DFT results

We ran r2SCAN meta-GGA on CuMn2KP2 in I4/mmm and found that its largest local moment is 3.86 μB, its μ_0M_s is 0.00 T and its E(lowest non-FM order) − E(FM) is -478.9 meV per magnetic atom. We ran r2SCAN meta-GGA on BaSrFe2O5 in Immm and found that its largest local moment is 3.47 μB, its μ_0M_s is 0.00 T and its E(lowest non-FM order) − E(FM) is -307 meV per magnetic atom. When Pd3CuK2O6 in R-3m is calculated with r2SCAN meta-GGA (remark: the magnetic order is undecided), the largest local moment is 0.99 μB, the μ_0M_s is 0.18 T, the magnitude of the spin polarisation of the Fermi-level density of states is 100 % and the E(lowest non-FM order) − E(FM) is 0.0 meV per magnetic atom. When NiK2O2 in I4/mmm is calculated with r2SCAN+rVV10, the largest local moment is 1.29 μB, the μ_0M_s is 0.00 T and the E(lowest non-FM order) − E(FM) is -8 meV per magnetic atom.